First-principles data

[r2SCAN] Al3Cu2 (P-3m1), O_i, forcing a single Cu atom off its regular site (remark: another form has nearly the same energy): distance from the O defect atom to the nearest Cu site of the perfect lattice = 1.49 Å